bare TiN (100) substrate, F atom (bonded to Mo, and to Ti of the surface; one of 4 alike) of intact adsorbed MoF6, coverage 0.86 × 10¹⁴ cm⁻²
functional: r²SCAN+rVV10
bond length F-Mo: 2.06 Å
bond length F-Ti (to the surface): 2.01 Å
height above the adsorbate-free surface's top heavy atom: 2.0 Å

H/GaN(0001), reaction Al(CH3)3(g) + H* → Al(CH3)2* + CH4(g) (exchange with a surface group; the molecule's C atom bonds to the surface group's H atom, and the rest of the molecule stays on the surface) at a surface Ga atom, three-quarters of the surface atoms H-terminated, A = 1.05 nm² per cell
functional: r²SCAN+rVV10
remark: not checked against measurements; other bonds change too
activation barrier (from the start of the path): 1.79 eV
transition-state energy (relative to the separated reactants): 0.34 eV
reverse barrier (from the adsorbed products): 2.07 eV

clean (010) face of orthorhombic NiSi (Pnma, shortest axis b), C atom (in CF; bonded to F, and to 2 Si and Ni of the surface) of reacted CF2 (split into CF (on Ni and Si) and F (on Si)), coverage 0.89 × 10¹⁴ cm⁻²
functional: r²SCAN ΔSCF on r²SCAN+rVV10 geometries
remark: not checked against measurements; the thin slab distorts; the surface is metastable, as it has a lower form; other products may be lower
core-level C 1s binding-energy shift (relative to C bonded to 2 F in gaseous CF2, after adding the adsorbate-free surface's work function): -9.19 eV
initial-state part of the C 1s shift (relative to C bonded to 2 F in gaseous CF2, after adding the adsorbate-free surface's work function): -3.00 eV
final-state (screening) part of the C 1s shift (relative to C bonded to 2 F in gaseous CF2, after adding the adsorbate-free surface's work function): -6.19 eV

amorphous In-Zn oxide (In:Zn = 1:2), In atom (bonded to 6 O; 2.37 Å from the defect) at an O vacancy (charge +2; the missing O was bonded to 4 In; nearest metals In at 2.4 Å, In at 2.4 Å, In at 2.5 Å, In at 2.7 Å and Zn at 3.0 Å)
functional: r²SCAN
remark: not checked against measurements; a learned potential made the glass; the structure isn't a minimum in HSE06; without the cell's charged background, about 0.2 eV higher per unit of positive charge; with the core hole its sign may differ
initial-state In 1s binding-energy shift (relative to its element's mean in the defect-free film): 0.09 eV
initial-state In 1s binding-energy shift (relative to the same atom without the defect): -0.17 eV